First-principles data

VSnS4 (P3m1) was studied in PET-OMat-S+D3(BJ) (machine-learned potential), where its bulk modulus B equals 36 GPa.